Within HSE06, Ge substituting for Ga in Y4Cu2ZnGa in R-3m (1 in 4) is found to have a substitutional energy of -0.6 eV. Within PET-OMat-S (machine-learned potential), Hg_Al (site 2 of 6) in AgCu₃Al₆ in P3m1 (1 in 18) is found to have a substitutional energy of 0.3 eV. As_S (site 2 of 6) in MgCd₅S₆ in P3m1 (1 in 18) was studied in r2SCAN, where its substitutional energy equals 2.6 eV. As substituting for Ge (site 3 of 3) in Ge3Si in Pmc21 (1 in 24) was studied in PET-MAD-S 1.6 (machine-learned potential), where its substitutional energy equals 0.3 eV. Cd substituting for Tl in TlTe in C2/c (1 in 16) was studied in PBEsol, where its substitutional energy equals 0.1 eV. P substituting for Se in Sc2SeS in P63/mmc (1 in 8) was studied in PET-MAD-S 1.6 (machine-learned potential), where its substitutional energy equals 0.5 eV. Within LDA, Br substituting for C (site 5 of 5) in SiC in P3m1 (1 in 20) (remark: doubtful: it includes the strain energy of another functional's geometry) is found to have a substitutional energy of 4.9 eV. Nb substituting for Lu in zircon-type LuVO4 in I41/amd (1 in 6) was studied in PBEsol, where its substitutional energy equals 4.5 eV. Within PET-MAD-S 1.6 (machine-learned potential), Al_Sn (site 2 of 3) in ordered Sn₀.₆Ge₀.₄ in F222 (1 in 18) is found to have a substitutional energy of 0.1 eV. Se_S (site 2 of 3) in Sr₂Hf₃S₈ in C2/m (1 in 16) was studied in LAK (remark: doubtful: it includes the strain energy of another functional's geometry), where its substitutional energy equals 0.6 eV. Zn substituting for Al in Ca2Rh3Al in R-3m (1 in 4) was studied in r2SCAN+SOC (remark: doubtful: it includes the strain energy of another functional's geometry), where its substitutional energy equals 0.9 eV. Mo_W (site 1 of 2) in Mg₃WO₆ in R3̄ (1 in 4) was studied in PBEsol, where its substitutional energy equals 1.1 eV. Ca_La (next to 12 La) in La₇Zr in Fm3̄m (1 in 28) was studied in PBEsol (remark: doubtful), where its substitutional energy equals 0.3 eV. As_Co in beta-CoGa (1 in 16) was studied in PBEsol, where its substitutional energy equals 3.0 eV. Within OFR2, Ta_Ti in SrTiO₃ in Imma (1 in 6) (remark: doubtful: it includes the strain energy of another functional's geometry) is found to have a substitutional energy of 0.9 eV. Co substituting for P (site 2 of 2) in CdP2 in Pna21 (1 in 16) was studied in HSE06 (remark: doubtful: it includes the strain energy of another functional's geometry), where its substitutional energy equals 2.9 eV. Within AM05, Sb_Zn in chalcopyrite ZnSiAs₂ (1 in 16) (remark: doubtful: it includes the strain energy of another functional's geometry) is found to have a substitutional energy of 2.8 eV. Within PBEsol, Bi substituting for Se in Cu2ZnSnSe4 in I-42m (1 in 16) (remark: doubtful) is found to have a substitutional energy of 1.6 eV. Within SevenNet-l3i5 (machine-learned potential), Nb substituting for Ti (14-fold site) in Ti3Co4Zn in R-3m (1 in 12) is found to have a substitutional energy of 0.7 eV. Within MACE-MPA-0 (machine-learned potential), N_O (site 1 of 4) in ordered LaTa₀.₅Nb₀.₅O₄ in C2 (1 in 16) is found to have a substitutional energy of 4.2 eV. Cu_Au in PtAuGa₂ in P3̄m1 (1 in 9) was studied in PET-OMAD-S (machine-learned potential), where its substitutional energy equals 0.4 eV. Ag_Sn in 4H-SnS₂ (1 in 8) was studied in HSE06+D3(BJ), where its substitutional energy equals 3.8 eV. Within MACE-MPA-0 (machine-learned potential), C substituting for N (next to 4 Al) in Ga4Al3N3P4 in Cm (1 in 9) is found to have a substitutional energy of 2.2 eV. Within PET-OMat-S+D3(BJ) (machine-learned potential), In_Sc in RbScGeBr₆ in P312 (1 in 6) is found to have a substitutional energy of 3.7 eV.